{"formula": "Ge", "sg": "Fd-3m", "case": "interstitial He at the 30° Shockley partial, Burgers vector 1/6⟨112⟩, line along ⟨110⟩, glide plane (111), core structure: glide set, with its core atoms paired along the line, one defect per 16.1 Å of line", "xc": "DFT-r2SCAN", "distance between helium and its closest atom in the bulk, charge 0 [Å]": 2.51, "Löwdin atomic charge on He in the bulk (q = 0) [e]": 0.05, "relaxation volume in the bulk, charge state 0 [Å3]": 4.7}